ScZrPt₆ in #225; r²SCAN; volumetric mass density: 16.95 g/cm3; cohesive energy per atom: 6.61 eV/atom; N(E_F): 0.416 per eV per atom